Calculated properties

Within PBEsol ΔSCF on r²SCAN+rVV10 geometries, a surface Hf atom (bonded to 5 O, and to F of the adsorbate; 1.4 Å below the adsorbate-free surface's top heavy atom) beside intact adsorbed CHF3 on bare (001) surface of monoclinic HfO$_2$ (coverage 0.95 per nm²) (remark: its lab check passed, but had no case like this; the surface is metastable, as it has a lower form; its calibration, in a metal, may not carry over; a bond of the surface opens; less sure for a transition metal in a compound) is found to have a Hf 4f7/2 binding energy (referenced to the vacuum level of the adsorbate-free surface, calibrated to one measured line) of 22.04 eV.